| Formula | Space group | System | Theory | Remark | Result |
|---|---|---|---|---|---|
| MgYNi2Si2 | P-3m1 | (10-10) surface, 10.5 Å film | DFT-HSE06 | doubtful: it includes the strain energy of another functional's geometry | surface energy 2.04 J/m² |
| Ti4AlSiC2 | P-6m2 | (11-20) face, slab thickness = 7.6 Å | DFT-r2SCAN | - | mean distance to the nearest neighbour 2.195 Å; distance between the film's outermost nuclei 6.006 Å; shortest distance between two atoms 1.982 Å |
| CaLa9Y2 | P4/mmm | neutral Ca-on-La antisite (site 1 of 4), 24-atom cell | WC | - | density of states within about 0.4 eV of the Fermi level 1.503 states/eV per atom |
| Bi3SbGa2Te9 | Cm | sheet, 1 layer | optB88-vdW | doubtful | electron affinity 4.74 eV |
| ordered Si0.5Sn0.5 | Fmmm | neutral tin vacancy (VSn), supercell size: 32 atoms | r2SCAN+D3(BJ)+SOC | - | density of states within about 0.4 eV of the Fermi level 0.201 states/eV per atom |
| Zr3IrRhNiAl3 | P3 | neutral Zr-on-Al antisite, 27-atom cell | DFT-HSE06 | - | density of states within about 0.4 eV of the Fermi level 0.420 states/eV per atom |
| GaAlBAs3 | Pm | silicon replacing gallium (SiGa) (site 1 of 2), 1 of 4 replaced | DFT-r2SCAN | - | calculated widest gap near the Fermi level 0.924 eV; calculated gap between filled and empty levels 0.000 eV |
| IrPd3As8 | R-3 | (0001) face, slab thickness = 10.4 Å | r2SCAN+SOC | doubtful: it includes the strain energy of another functional's geometry | surface energy 1.32 J/m² |
| Sr2PtAl | R3m | (11-20) face, slab thickness = 4.3 Å | MS-B86bl | - | calculated band gap 0.00 eV |
| rhombohedral KO3I | - | (11-20) face, slab thickness = 6.2 Å | DFT-r2SCAN | - | surface energy 0.19 J/m² |
| BaPtGaSnGe | Aem2 | - | DFT-HSE06 | - | calculated band gap 0.00 eV |
| Pt3Au2 | - | (0001) film, about 12 Å thick ({111} on the underlying cubic axes), with Cu for the outermost Pt | DFT-HSE06 | - | density of states within about 0.2 eV of the Fermi level 0.268 states/eV per atom |